First-principles data

## MoO2F2 on Al-precovered Mo(110) (14.3 Al/nm²), surface cell area 1.12 nm²
r2SCAN+rVV10//rev-vdW-DF2 results
remark: the same calculation in rev-vdW-DF2 missed its lab check on clean surfaces; an adsorbed state may be short-lived; it may split as it lands
energy of adsorption (negative = exothermic): -4.06 eV
change in adsorption energy relative to the clean surface (positive = weaker binding): 0.48 eV

## O2 adsorbed on Ru(0001) with a precoverage of 2.9 CH2CHCH2 nm⁻², surface cell area 1.02 nm²
RPBE//rev-vdW-DF2 results
remark: the same calculation in rev-vdW-DF2 missed its lab check on clean surfaces; an adsorbed state may be short-lived
energy of adsorption (negative = exothermic): -1.48 eV